[r²SCAN (our DFT code, on VASP's structure)] sample 17 of the junction between amorphous Ti0.50Si0.50 and the underlying Si with one P atom in an interstice of the film (site 3, coordination shell of 4 Ti and 4 Si): energy change on segregation from the bulk = -0.75 eV, electron barrier height shift = 0.01 eV
[r²SCAN (VASP)] oxygen on Ru(0001), after 100 L of O2 at 300 K: Ead of the most recently adsorbed O atoms = -2.06 eV, average adsorption energy E_ads per oxygen adatom = -2.57 eV
[LDA (SIESTA, on a learned potential's structure, single-ζ)] a Σ27(115) grain boundary in Cu with O for its tight atom: specific GB resistivity γ = 1.008 fΩ m²
[BEEF-vdW (Quantum ESPRESSO, free layers: 3, k points: 12, layers: 7)] O* on strained Os(0001) (ε = +0.5%): O adsorption energy (θ = 1/2 → 1 ML) = -1.52 eV
[r²SCAN (VASP, free layers: 2, k points: 12, layers: 4, spin orbit: False)] O2 on 1 ML Rh/Ir(111) at an oxygen coverage of 1/2 ML: activation barrier for dissociation of O2 = 0.32 eV, O2 adsorption energy (dissociative) = -2.13 eV, Φ before O2 adsorption = 6.25 eV
[r²SCAN (our DFT code, on a learned potential's structure, lead ang: 30, mesh ang: 28, transmission mesh ang: 130)] a Σ3(111) grain boundary in Mo with its tight atom taken out, in a 2-fold cell: specific GB resistivity γ = 0.848 fΩ m²
[HSE06 + SOC] Sb for Si in plane 3 (site 1, with 4 Si as neighbours) at a contact of amorphous Ti0.50Si0.50 on Si, sample 17: energy change on segregation from the bulk = -0.45 eV, electron barrier height shift = -0.428 eV
[HSE06 + SOC] amorphous Ti0.50(Si,Ge)0.50 contact on Si0.5Ge0.5 (sample 4) with the Ge atom at site 3 of layer 1 (coordinated to 4 Ti, 2 Ge and 1 Si) replaced by C: energy change on segregation from the bulk = -0.33 eV, electron barrier height shift = 0.005 eV
[HSE06 (VASP, on a learned potential's structure)] Si diffusion step in non-crystalline SiO2 with an oxygen monovacancy (O-Si⁴⁺-O route around site 13, Si-O-Si bridges at 120° and 151°): formation energy referenced to the atom in crystalline Si = 4.63 eV, energy after the jump minus energy before = 0.140 eV, migration barrier Em = 1.38 eV
[the mean of r²SCAN and BEEF-vdW] atomic oxygen on the Co monolayer supported on Ni(111) at a strain of +3.6%: adsorption energy E_ads of O at 1/4 monolayer = -2.85 eV, ΔE_ads(O, 1/4 → 1/2 ML) = -1.91 eV, O adsorption energy (θ = 1/2 → 1 ML) = -1.37 eV, work-function change Δφ at 1/4 monolayer = 0.49 eV, O–surface stretching frequency at 1/4 ML = 452 cm-1, E(swapped) − E(unswapped) for the top two layers under oxygen = 0.049 eV/atom
[r²SCAN (VASP, on a learned potential's structure, coarse mesh)] a Σ5(310) grain boundary in Mo with S for its roomy atom: grain boundary segregation energy per defect = -2.46 eV
[r2SCAN meta-GGA] Sb substituting for Si in atomic layer 2 of the interface between amorphous Co0.50Si0.50 and Si (site 2, coordinated by 1 Co and 4 Si, sample 1): dopant-induced volume change ΔV = 7.46 Å^3, energy left over after taking out the dopant atom = 0.00030 eV, abs(ΔV) remaining after removal of the dopant = 0.17 Å^3
[r2SCAN meta-GGA] wide sample 3 of an amorphous Ti0.50(Si,Ge)0.50 contact to Si0.5Ge0.5 with S inserted in a void within the film (site 1, next to 1 Ti, 3 Ge and 3 Si): dopant-induced volume change ΔV = 10.2 Å^3, energy left over after taking out the dopant atom = 0.63 eV, abs(ΔV) remaining after removal of the dopant = 2.7 Å^3
[LDA (SIESTA, unrelaxed, basis: double-ζ polarised, mesh ang: 28, transmission mesh ang: 130)] Σ5(310) grain boundary in Cu (structure 2): specific GB resistivity γ = 0.207 fΩ m²
[r2SCAN meta-GGA] Se for Si in plane 2 (site 1, with 1 Ge and 3 Si as neighbours) at a contact of amorphous Ti0.33(Si,Ge)0.67 on Si0.5Ge0.5, sample 4: dopant-induced volume change ΔV = 11.5 Å^3, energy left over after taking out the dopant atom = 0.00095 eV, abs(ΔV) remaining after removal of the dopant = 0.13 Å^3
[HSE06 (our DFT code, free layers: 3, k points: 12, layers: 6, vacuum ang: 18)] O* on strained Rh(111) (ε = +3%): adsorption energy E_ads of O at 1/4 monolayer = -1.96 eV, work-function change Δφ at 1/4 monolayer = 0.61 eV
[r2SCAN meta-GGA] Σ = 9 (114) CSL boundary in rhodium containing P in interstitial void 2, B in interstitial void 3 and B in place of the tightly packed host atom: excess volume per unit area = 1.06 Å, specific GB resistivity γ = 0.724 fΩ m²
[r2SCAN meta-GGA] P impurity occupying Si site 1 in atomic plane 1 of an amorphous Ti0.50(Si,Ge)0.50 contact to Si0.5Ge0.5 (sample 4, neighbouring atoms: 2 Ti, 1 Ge and 3 Si): dopant-induced volume change ΔV = 0.973 Å^3, energy left over after taking out the dopant atom = 0.00082 eV, abs(ΔV) remaining after removal of the dopant = 0.12 Å^3
[r2SCAN meta-GGA] Ir Σ9(221) grain boundary with a vacancy at the loose site: grain boundary segregation energy per defect = -1.23 eV, grain boundary energy (GBE) = 1.46 J m⁻², excess volume per unit area = 0.412 Å, specific GB resistivity γ = 0.689 fΩ m²
[BEEF-vdW (VASP, lattice side: 96, runs: 32)] O_ads on Zr(0001) (O2 dose 42 L, dosing temperature 300 K): Ead of the most recently adsorbed O atoms = -4.60 eV, average adsorption energy E_ads per oxygen adatom = -5.37 eV
[PET-MAD (a learned potential)] O adsorbed on monolayer Al on Os/Ir(111): adsorption energy E_ads of O at 1/4 monolayer = -5.42 eV, ΔE_ads(O, 1/4 → 1/2 ML) = -5.43 eV, O adsorption energy (θ = 1/2 → 1 ML) = -6.07 eV, O–surface stretching frequency at 1/4 ML = 486 cm-1
[r²SCAN (our DFT code, on a learned potential's structure, mesh ang: 32)] a Σ3(112) grain boundary in W with N in hole 1: grain boundary segregation energy per defect = -1.85 eV, grain boundary energy (GBE) = -1.54 J m⁻²
[HSE06 + SOC] In for Si in plane 3 (site 1, with 2 Ge and 2 Si as neighbours) at a contact of amorphous Ti0.62(Si,Ge)0.38 on Si0.5Ge0.5, sample 1: energy change on segregation from the bulk = -0.44 eV, electron barrier height shift = 0.339 eV
[CCSD(T) (Psi4, basis: cc-pV(T+d)Z)] oxidative addition of the H3Si–NH2 bond to Al(CH3): reaction energy E_rxn = -160.77 kJ/mol
[CCSD(T) (PySCF, basis: cc-pV(T+d)Z)] oxidative addition of the H3C–SiH2CH3 bond to AlH: insertion barrier ΔE‡ = 132.77 kJ/mol
[BEEF-vdW (VASP, free layers: 2, k points: 12, layers: 4)] atomic oxygen on the Pt monolayer supported on Pd(111): adsorption energy E_ads of O at 1/4 monolayer = -1.03 eV
[HSE06 (VASP, on relaxed structures, force limit: 0.015)] arsenic diffusing along the Si²⁺–O–Si³⁺ bridge (across site 30, ∠Si–O–Si = 171°) at a rough Si(001)/SiO2 interface strained by +6.0%: energy after the jump minus energy before = 0.000 eV
[the mean of r²SCAN and BEEF-vdW] O-covered Ru–Os–Ru(0001) surface under a strain of -2%: adsorption energy E_ads of O at 1/4 monolayer = -2.66 eV, work-function change Δφ at 1/4 monolayer = 0.26 eV, E(swapped) − E(unswapped) for the top two layers under oxygen = 0.16 eV/atom
[HSE06 (CP2K, on relaxed structures)] O-to-O hopping of boron across Si⁴⁺ in glassy SiO2 (model A, around site 1, ∠SiOSi = 119° and 138°): formation energy referenced to the atom in crystalline Si = 2.49 eV
[a tunnelling model on HSE06 + SOC] Si-site B at the junction of amorphous Ti0.62(Si,Ge)0.38 with Si0.5Ge0.5 (sample no. 1, layer 3, site no. 2, local environment: 2 Ge, 2 Si): common logarithm of the specific contact resistance ρc in Ω·cm² = -9.29
[r²SCAN (VASP, relaxed, k points: 4)] Ga for Si in plane 2 (site 1, with 1 Ge and 3 Si as neighbours) at a contact of amorphous Ti0.62(Si,Ge)0.38 on Si0.5Ge0.5, sample 3: energy change on segregation from the bulk = -0.32 eV, electron barrier height shift = 0.093 eV, dopant-induced volume change ΔV = 0.806 Å^3
[HSE06 (our DFT code, free layers: 2, k points: 12, layers: 4)] atomic oxygen on the Al monolayer supported on Ag(111) at a strain of +3%: O adsorption energy (θ = 1/2 → 1 ML) = -5.49 eV